compound	symmetry	method	formation enthalpy [eV per atom]
Au₂Al₃	P3̄m1	DFT (PBEsol)	-0.37